Computed values

Task: estimate the r2SCAN shifted to the HSE06 gap result for Cu(PF6)F (space group Imma).
Answer: refractive index at long wavelengths 1.38, electronic permittivity 1.90, refractive index at 589 nm 1.39, birefringence at long wavelengths 0.056, birefringence at 589 nm 0.061 and Abbe number 83

Q: What does r2SCAN+rVV10 give for KYMgTe$_3$ (space group Cmcm)?
A: The mean Bader basin volume (K) is 23.0 Å³, the mean Bader basin volume (Y) is 16.6 Å³, the mean Bader basin volume (Mg) is 6.9 Å³ and the mean Bader basin volume (Te) is 52.3 Å³.

Task: estimate the DFT-HSE06 result for C24H26O6S2 (space group P-1).
Answer: calculated band gap 3.69 eV

Q: What does r2SCAN+U+rVV10 shifted to the HSE06 gap give for Na3MnIn3Br8 (space group R-3m)?
A: The onset of direct absorption at 1 per μm is 3.71 eV, the calculated onset above band gap is 0.86 eV, the onset of direct absorption at 10 per μm is 3.77 eV, the direct absorption at 589 nm is 0.00 per μm and the efficiency of an ideal solar cell 0.5 μm thick by direct absorption is 0.4 %.

Task: estimate the DFT-r2SCAN result for Ti$_6$PtGa (space group Pm-3).
Answer: nearest neighbours (Ti–Ti) 2.47 Å, nearest neighbours (Ti–Pt) 2.81 Å and nearest neighbours (Ti–Ga) 2.83 Å

Q: What does DFT-r2SCAN give for La$_6$CN$_3$F$_2$ (space group C2/m)?
A: The mean Bader basin volume (La) is 21.7 Å³, the mean Bader basin volume (C) is 20.1 Å³, the mean Bader basin volume (N) is 16.1 Å³ and the mean Bader basin volume (F) is 13.3 Å³.

Q: What does r2SCAN+U+rVV10 give for W$_4$PCl$_{11}$ (space group P1)?
A: The mean electron effective mass is 2.30 electron masses.

Q: What does DFT-r2SCAN give for Pd$_8$Cu$_2$Ge (space group C2/m)?
A: The bulk modulus is 172 GPa.